monoclinic La4GeAsTe2 in P2/m by r²SCAN+rVV10 -> formation energy -1.72 eV per atom
Ba3BiAs4 in Immm by r²SCAN+rVV10 -> formation energy -1.02 eV per atom